Simulation summary

Experiment gives Ni (Fm-3m) a saturation moment per atom of 0.6 μB (bulk value). When hcp nickel (space group P6_3/mmc) is calculated with r²SCAN, the net magnetization is 0.69 Bohr magnetons per atom. We ran GGA-PBEsol on the (010) surface of Ti2WCo3Ge3 (space group Amm2) (5.2 Å film) and found that its N(E) within ~0.2 eV of E_F is 1.093 states/eV per atom, its spin polarisation of the electronic states near the Fermi level is -25.08 % and its largest atomic spin magnetic moment is 0.721 μB.